| Crystal | Space group | Case | Method | Result |
|---|---|---|---|---|
| MgAuIn | F-43m | - | DFT-PBEsol | formation energy -0.41 eV per atom |
| AgP2 | P2_1/c | -1% biaxial strain in the (100) plane | evGW0@r²SCAN | calculated band gap 0.97 eV |
| IrPdCuAl | F-43m | - | N12 | elastic constant C44 106.8 GPa; Poisson's ratio (Hill average) 0.339; longitudinal speed of sound in a polycrystal 4.958 km/s; transverse speed of sound in a polycrystal 2.450 km/s; elastic Debye temperature 345.6 K |
| Mg4IrPtAl2 | P-6m2 | - | rev-vdW-DF2 | density of states within about 0.2 eV of the Fermi level 0.443 states/eV per atom |